Simulation summary

Compound  Space group  Theory  Remark  Energy of mixing from Zn4Al and Zn4Ga in the R-3m structure [meV/atom]
GaAlZn$_8$  C2/m, no. 12  DFT (PBEsol)  doubtful: the cell and its end members may not have kept one structure  -0.056